1. VCu2O5 (P-1, no. 2): HSE06 maximum local moment m_max 1.07 Bohr magnetons, μ0M 0.00 T, energetic preference for ferromagnetism over the lowest-lying alternative ordering -18 meV per magnetic atom
2. CoTcTh (Imma, no. 74): r²SCAN maximum local moment m_max 1.48 Bohr magnetons, μ0M 0.00 T, absolute spin polarisation at the Fermi level 0.00 %, energetic preference for ferromagnetism over the lowest-lying alternative ordering -41 meV per magnetic atom